Simulation summary

We ran HISS on the Ba4In2O(001) surface (I41/amd) (22.8 Å thick film) (remark: doubtful: it includes the strain energy of another functional's geometry) and found that its surface energy is 0.57 J/m2.
We ran DFT-r2SCAN on a (001) film of Ir2In5 (about 11 Å thick) and found that its near-Fermi-level density of states (DOS, window half-width ≈ 0.2 eV) is 0.355 states/eV per atom.
We ran r2SCAN+D3(BJ) on a neutral strontium monovacancy (VSr) in Sr2Nb2O7 (C2/m) (33-atom cell, chemical potentials of the pure elements) and found that its defect formation enthalpy ΔH_f is 11.23 eV.
We ran MS-B86bl on neutral interstitial gallium (Ga_i) in SrPt2GaGe (P4/nmm) (periodic cell with 30 atoms) and found that its near-Fermi-level density of states (DOS, window half-width ≈ 0.4 eV) is 0.446 states/eV per atom.
We ran HSEsol on a (110) thin film of MgNbCo2 (~11 Å thick, outermost Mg replaced by Ga) and found that its theoretical electronic band gap is 0.00 eV.
We ran rMS-RPBEl on orthorhombic inverse perovskite Sr3SiO (remark: doubtful: it includes the strain energy of another functional's geometry) and found that its ΔE_f is -1.24 eV atom⁻¹.
We ran PET-OMAD-S (machine-learned potential) on Ca2CdPSb (Cmc21) and found that its average volume per atom is 25.8 Å^3/atom.
We ran PBEsol+DMFT on Ca2NiTe4O10Cl2 (P-1) and found that its maximum PM-phase persistent d-shell moment is 1.865 μ_B and its instantaneous d-shell moment (maximum over sites) is 1.901 μ_B.
We ran DFT-PBEsol on BaMg5Al2 (Immm) and found that its ΔE_f is -0.09 eV atom⁻¹.
We ran r2SCAN+D4 on the (110) surface of Li2BrI (I-42d) (6.4 Å film) and found that its ionisation energy is 6.84 eV.
When LaBiO2I2 (P4mm) is calculated with TASK, the optical reflectance for 589 nm light is 15.45 %, the index of refraction at 589 nm is 2.295, the k (589 nm) is 0.000, the index of refraction at 193 nm is 2.165 and the k (193 nm) is 1.780.
When a (001) thin film of CaPd2Sn (~11 Å thick, indexed on the ordered crystal's axes, outermost Ca replaced by Sr) is calculated with DFT-r2SCAN, the work function φ is 2.28 eV.
When the U2TlSe6(100) surface (Immm) (7.8 Å thick film) is calculated with DFT-PBEsol, the work function φ is 3.85 eV.
We ran DFT-r2SCAN on the (100) surface of In2GaAs3 (Cmc21) (4.1 Å film) and found that its surface energy is 0.46 J/m2.
When TiNbO4 (I41md) is calculated with DFT-PBEsol, the minimum optical phonon frequency ω_min at the Γ point (imaginary modes negative) is 38.51 1/cm.
We ran DFT-PBEsol on tellurium at the sulfur position (TeS) in Bi2SO6 (C2/c) (on 1 of 4 sublattice sites) and found that its theoretical maximum bandgap in the neighbourhood of the Fermi energy is 1.777 eV and its theoretical HOMO-LUMO energy gap ΔE_HL is 1.777 eV.
When a neutral C interstitial in HfTi2Si2 (P4/mbm) (30-atom cell) is calculated with DFT-HSE06, the near-Fermi-level density of states (DOS, window half-width ≈ 0.4 eV) is 0.451 states/eV per atom.
When Ta substituting for V in MgV2Ga4 (I4/mmm) (1 in 8) is calculated with PET-OMat-S (machine-learned potential), the energy of substitution is 0.28 eV.
We ran DFT-PBEsol on bismuth at the antimony position (BiSb) (13-fold site) in Ti2Fe3Sb2 (R3m) (on 1 of 8 sublattice sites) and found that its energy of substitution is 1.54 eV.
When lithium at the cadmium position (LiCd) in BaPt2Cd4 (P42/mnm) (on 1 of 16 sublattice sites) is calculated with DFT (LDA) (remark: doubtful: it includes the strain energy of another functional's geometry), the energy of substitution is -0.14 eV.
When palladium at the iridium position (Pd_Ir) in L12 VIr3 (on 1 of 24 sublattice sites) is calculated with DFT-r2SCAN, the near-Fermi-level density of states (DOS, window half-width ≈ 0.4 eV) is 0.609 states/eV per atom.
When the YAgSSe(0001) surface (R-3m) (10.9 Å thick film) is calculated with DFT-r2SCAN, the surface energy is 0.32 J/m2.
When Au4Ag4GaSn (C2) is calculated with DFT-PBEsol, the near-Fermi-level density of states (DOS, window half-width ≈ 0.4 eV) is 0.283 states/eV per atom and the excess enthalpy over a mechanical mixture of C2/c Au2Ag2Ga and C2/c Au2Ag2Sn is 6.709 meV/atom.
When a sheet of Zr3TaS8 (R-3m) (1 layer) is calculated with HSE06+D3(BJ), the near-Fermi-level density of states (DOS, window half-width ≈ 0.2 eV) is 0.366 states/eV per atom.